First-principles data

We ran r2SCAN on Ru diffusing along the Rh(111)/TiN(111) CSL interface (N termination) (lattices matched 16:13 by surface cells, in-plane rotation 13.9°, TiN lattice strained to fit by -0.4% and -0.4%) (remark: this method missed its lab check; an idealized interface) and found that its substitutional Ru energy relative to the most stable Ru site there is 0.00 eV and its excess energy of the Ru_Rh–V_Rh defect complex over the most favorable Ru state there is 0.41 eV.
When diffusion of Ru through the fcc Cu lattice is calculated with r2SCAN (remark: this method missed its lab check), the substitutional Ru energy relative to the most stable Ru site there is 0.00 eV and the excess energy of the Ru_Cu–V_Cu defect complex over the most favorable Ru state there is 1.13 eV.